Compound, System, Functional, Remark, Core-level In 3d binding-energy shift (relative to its element's mean in the defect-free film) [eV]
a-InGaZnO₄ obtained at a quenching rate of 270 K ps⁻¹, "In atom (neighbours O at 2.07, 2.11, 2.11, 2.14 and 2.21 Å; nearest metal Ga at 3.08 Å), defect-free, melt-quenched sample 7", r²SCAN ΔSCF, not checked against measurements; a learned potential made the glass, 0.12